Computed values

When La2Ir4InGa3 (P-4m2) is calculated with r²SCAN, the partial DOS of Ga 4p states at E_F per eV and Ga atom is 0.26.